Task: estimate the HSE06 result for TiAg$_{3}$ (#194) (+1% equibiaxial strain in (0001)).
Answer: net magnetic moment μ 0.52 μ_B/atom

Q: What does LDA give for SrCd$_{2}$F$_{6}$ (#162)?
A: The single-crystal elastic constant C13 is 61.16 GPa, the single-crystal elastic constant C33 is 57.86 GPa, the single-crystal elastic constant C44 is 32.70 GPa, the Poisson's ratio from the Hill-averaged bulk and shear moduli is 0.369, the polycrystalline longitudinal elastic wave velocity v$_{l}$ is 4.255 km s⁻¹ and the polycrystalline transverse sound velocity is 1.940 km s⁻¹.

Task: estimate the SG4 result for ordered WGe$_{0.5}$Si$_{1.5}$ (#5).
Answer: electronic density of states near the Fermi level (within about 0.2 eV) 0.357 states/eV per atom

Task: estimate the r2SCAN+D3(BJ) result for PtS$_{2}$Cl$_{2}$ (#12) (+2.4% uniaxial strain parallel to [010]).
Answer: calculated band gap 0.63 eV